First-principles data

An O atom (bonded to 2 In and 1 Ga; 3.14 Å from the defect) at interstitial H (charge -1; as a hydroxyl; nearest metals Zn at 2.5 Å, In at 2.9 Å, Ga at 3.3 Å, Ga at 3.4 Å and Zn at 3.6 Å) in a-InGaZnO4 at a low density of 4.75 g/cm³ was studied in LAK on r²SCAN geometries (remark: such values missed their lab check; a learned potential made the glass; it may ionize in a larger cell; metals trap two of the electrons, and in HSE06 such forms are almost never as stable as charge +1), where its quadrupole coupling C_Q of ¹⁷O equals 4.40 MHz.